{"formula": "GdPd2In", "sg": "Fm-3m", "case": "+2% biaxial strain parallel to (001), zero out-of-plane strain", "xc": "GGA-PBEsol", "remark": "without LO-TO splitting", "highest-frequency Γ mode without LO–TO splitting [cm-1]": 133}
{"formula": "Nb", "sg": "Fddd", "case": "+1.5% biaxial strain in the (010) plane", "xc": "GFN1-xTB (tight binding)", "remark": "without LO-TO splitting", "highest-frequency Γ mode without LO–TO splitting [cm-1]": 136}
{"formula": "V4AlSnC2", "sg": "P-6m2", "xc": "GGA-PBEsol", "remark": "without LO-TO splitting", "highest-frequency Γ mode without LO–TO splitting [cm-1]": 696}
{"formula": "tin sesquioxide", "sg": "P21/c", "case": "under biaxial strain of -1.5% in the (001) plane", "xc": "GGA-PBEsol", "remark": "without LO-TO splitting", "highest-frequency Γ mode without LO–TO splitting [cm-1]": 635}
{"formula": "H3SBr", "sg": "R3m", "case": "+3% uniaxial strain parallel to [1-100]", "xc": "HSE06+D3", "remark": "without LO-TO splitting", "highest-frequency Γ mode without LO–TO splitting [cm-1]": 2253}
{"formula": "W3S8O", "sg": "Cmmm", "case": "at a pressure of 6 GPa", "xc": "GFN1-xTB (tight binding)", "remark": "without LO-TO splitting", "highest-frequency Γ mode without LO–TO splitting [cm-1]": 683}
{"formula": "MgZrIrRh", "sg": "F-43m", "case": "on the lattice of MgTiIrRh", "xc": "HSE", "remark": "without LO-TO splitting", "highest-frequency Γ mode without LO–TO splitting [cm-1]": 361}
{"formula": "In2Ga2AlAs5", "sg": "I-4m2", "xc": "GGA-PBEsol", "remark": "without LO-TO splitting", "highest-frequency Γ mode without LO–TO splitting [cm-1]": 358}
{"formula": "Pb2Zn4S5Se", "sg": "R3m", "case": "in the unit cell of Hg2Zn4S5Se", "xc": "HSE", "remark": "without LO-TO splitting", "highest-frequency Γ mode without LO–TO splitting [cm-1]": 381}
{"formula": "Zr2NiAs4", "sg": "P-4m2", "xc": "PET-OMat-S (machine-learned potential)", "remark": "without LO-TO splitting", "highest-frequency Γ mode without LO–TO splitting [cm-1]": 286}
{"formula": "L12 Ag3Mg", "sg": "Pm-3m", "xc": "EAM (force field)", "remark": "without LO-TO splitting", "highest-frequency Γ mode without LO–TO splitting [cm-1]": 274}
{"formula": "Hg2Ge2P3Bi", "sg": "C2", "xc": "GGA-PBEsol", "remark": "without LO-TO splitting", "highest-frequency Γ mode without LO–TO splitting [cm-1]": 348}
{"formula": "Al3PSb2", "sg": "I-4m2", "case": "under biaxial strain of +1% in the (110) plane", "xc": "r²SCAN", "remark": "without LO-TO splitting", "highest-frequency Γ mode without LO–TO splitting [cm-1]": 386}
{"formula": "TiGaSi", "sg": "Cmcm", "xc": "HISS", "remark": "without LO-TO splitting", "highest-frequency Γ mode without LO–TO splitting [cm-1]": 418}
{"formula": "NaC2O2", "sg": "C2/m", "xc": "GGA-PBEsol", "remark": "without LO-TO splitting", "highest-frequency Γ mode without LO–TO splitting [cm-1]": 1818}
{"formula": "PbGeSi6", "sg": "Amm2", "xc": "PET-OMat-S (machine-learned potential)", "remark": "without LO-TO splitting", "highest-frequency Γ mode without LO–TO splitting [cm-1]": 467}